Computed values

[r2SCAN] V6GeSb (space group Pm-3), neutral Ge vacancy (Vac_Ge), relative to the pure elements, supercell of 32 atoms: E_form = 5.68 eV
[HSE06] Sr2CaAu4Ga3 (space group P-4m2), neutral Sr vacancy (VSr), relative to the pure elements, supercell of 30 atoms (remark: doubtful: it includes the strain energy of another functional's geometry): E_form = 2.62 eV
[MACE-MPA-0+D3(BJ) (machine-learned potential)] ordered GaAs0.75Sb0.25 (space group Pmm2), neutral Ga vacancy (VGa) (next to 4 As), relative to the pure elements, supercell of 32 atoms: E_form = 1.97 eV
[rMS-RPBEl] VMo5Ge2 (space group P-4m2), neutral Ge on the Mo site (Ge_Mo) (next to 2 V), relative to the pure elements, supercell of 32 atoms (remark: doubtful: it includes the strain energy of another functional's geometry): E_form = 1.64 eV
[rVV10] scandium tantalate (space group P2/m), neutral Ta on the Sc site (TaSc), relative to the pure elements, supercell of 24 atoms: E_form = 4.31 eV
[LDA] SiSn (space group Fmmm), neutral Sn-on-Si antisite, 48-atom cell, Si-rich (remark: doubtful: it includes the strain energy of another functional's geometry): E_form = -0.70 eV
[PBEsol] Ba2IrO4 (space group I4/mmm), neutral O vacancy (VO) (next to 1 Ir), relative to the pure elements, supercell of 35 atoms (remark: doubtful: two programs disagree under PBEsol): E_form = 3.72 eV
[PBEsol] Sr3CaO4 (space group Pm-3m), neutral He interstitial, 32-atom cell, from the pure elements: E_form = 1.17 eV
[HSE06] La4Y2O9 (space group Cm), neutral La vacancy (VLa) (site 1 of 4), relative to the pure elements, supercell of 30 atoms: E_form = 13.28 eV
[LDA] GeSi13 (space group Imm2), neutral Si vacancy (site 5 of 7), 70-atom cell, Ge-rich (remark: doubtful: it includes the strain energy of another functional's geometry): E_form = 3.39 eV
[PBEsol] Ba3LaSn2O9 (space group P-3m1), neutral O vacancy (VO) (6-fold site), relative to the pure elements, supercell of 30 atoms: E_form = -0.20 eV
[optB86b-vdW] 6R-calcium disilicide (space group R-3m), neutral Si vacancy (VSi) (site 1 of 2), in the silicon-rich limit, using a cell of 24 atoms (remark: doubtful: it includes the strain energy of another functional's geometry): E_form = 0.98 eV
[PBEsol] PbSnS2 (space group C2/m), neutral Sn vacancy (VSn) (site 3 of 3), relative to the pure elements, supercell of 48 atoms: E_form = 0.97 eV
[PBEsol] Ru5Rh4Pt (space group Pm), neutral Ru-on-Rh antisite (next to 2 Pt, 6 Rh and 4 Ru), 40-atom cell, from the pure elements: E_form = -0.03 eV
[r2SCAN] Zr3Ti2Pt3 (space group P63/mcm), neutral Ti vacancy, 32-atom cell, from the pure elements: E_form = 2.20 eV
[HSE06] ordered LiMg0.5Zn0.5N (space group R3m), neutral Mg vacancy (VMg), relative to the pure elements, supercell of 24 atoms (remark: doubtful: it includes the strain energy of another functional's geometry): E_form = 5.37 eV
[LDA] Na2CdSnBr6 (space group R3), neutral Br self-interstitial (Br_i), relative to the pure elements, supercell of 30 atoms (remark: doubtful: it includes the strain energy of another functional's geometry): E_form = -0.11 eV
[rVV10] ICl (space group Cm), neutral I-on-Cl antisite (1-fold site), 32-atom cell, I-rich: E_form = -0.81 eV
[r2SCAN] KBe4As3 (space group P4/mmm), neutral K vacancy (VK), relative to the pure elements, supercell of 32 atoms: E_form = 2.22 eV
[PBEsol] Ca3Cu2Mn2As4 (space group P-3m1), neutral Ca vacancy (VCa) (12-fold site), relative to the pure elements, supercell of 33 atoms: E_form = 3.47 eV
[PBEsol] CdHg5STe5 (space group Cm), neutral Cd self-interstitial (Cd_i), relative to the pure elements, supercell of 36 atoms (remark: doubtful: a label or description may not fit the structure that was computed): E_form = 0.74 eV
[rVV10] Cu2Te (space group C2/m), neutral Cu vacancy (9-fold site), 24-atom cell, Te-rich: E_form = 0.18 eV
[HSE06] La5Zn2Sn (space group I4/mcm), neutral Sn on the Zn site (SnZn), relative to the pure elements, supercell of 32 atoms (remark: doubtful: it includes the strain energy of another functional's geometry): E_form = -1.54 eV
[PBEsol] Sc2CuGa2 (space group P4/mbm), neutral Ga vacancy (VGa), relative to the pure elements, supercell of 30 atoms: E_form = 2.05 eV